We ran r²SCAN+rVV10 on SO2 adsorbed on bare C54-TiSi2(001) (coverage 0.64 per nm², intact) (remark: the thin slab distorts; the surface is metastable, as it has a lower form; at best metastable, as a reacted form is lower in r2SCAN+rVV10) and found that its shortest adsorbate–surface S–Si distance is 2.33 angstrom, its shortest adsorbate–surface O–Ti distance is 2.03 angstrom, its shortest adsorbate–surface O–Si distance is 1.88 angstrom and its largest change in S-O bond length on adsorption is 0.210 angstrom.
We ran r²SCAN+rVV10 on SF₄ adsorbed on clean Si(100)-(2×2), primitive cell, buckled dimers (coverage 0.85 per nm², intact) (remark: at best metastable, as a reacted form is lower in r2SCAN+rVV10) and found that its shortest adsorbate–surface S–Si distance is 2.32 angstrom and its largest change in S-F bond length on adsorption is 0.062 angstrom.
We ran vdW-DF2 on atomic S adsorbed on bare CoSi2(111), ending in a Si-Co-Si trilayer (coverage 0.91 per nm²) (remark: a bond of the surface opens) and found that its shortest adsorbate–surface S–Si distance is 2.37 angstrom.